Ru4ScTa2V in P4/mmm by r²SCAN => lattice parameter along the a axis 4.427 angstrom, c 6.250 angstrom, mass per unit volume 11.68 g/cm³, avg. NN distance r_NN 2.705 angstrom, average distance between V and its 8 nearest neighbours 2.700 angstrom, average distance between Ta and its 8 nearest neighbours 2.710 angstrom
orthorhombic CuGeO3, Ge-site Co (Co_Ge), 1-in-6 replacement by r2SCAN+rVV10 (remark: not the ground state) => lattice parameter along the a axis 8.196 angstrom, b 2.935 angstrom, c 4.778 angstrom, average distance from the dopant site to its 4 nearest neighbors 1.845 angstrom, relative variation of the volume per atom -1.351 %
GeSi5N8 in I-4 by HSE => lattice parameter along the a axis 6.475 angstrom, c 6.518 angstrom
Ti6C3O2 in C2/m by r²SCAN => lattice parameter along the a axis 5.264 angstrom, b 9.108 angstrom, c 5.248 angstrom, mass per unit volume 4.976 g/cm³, avg. NN distance r_NN 2.076 angstrom, ∠(a, c) of the conventional cell 109.5 deg